First-principles data

[DFT-PBEsol] intermetallic TiNi in P4/mmm: density of states within about 0.2 eV of the Fermi level = 1.320 states/eV per atom, mean Fermi velocity = 3.513 10⁵ m/s
[MACE-MPA-0 (machine-learned potential)] calcium tin titanium oxide (CaSnTi2O6) in Amm2 (remark: without LO-TO splitting): top optical phonon = 795 cm⁻¹
[DFT-PBE] HfCrN2 in P-6m2: mean Fermi velocity = 1.529 10⁵ m/s
[WC] sodium lithium chloride (NaLiCl2) in P4/mmm: bulk modulus = 29 GPa